Simulation summary

Within DD-PBE0 on HSE06 geometries, vanadium (V, which isn't a vacancy) on Ga's site in beta-Ga2O3 (C2/m) (charge 0, spin 1, on the Ga site with 6 O at a mean 2.00 Å, about Cs symmetry, nucleus: V with 6 O at 1.95 to 2.09 Å, part of the defect and with the most spin) (remark: not checked against measurements) is found to have a quadrupole coupling eQVzz/h of ⁵¹V of 8.01 MHz.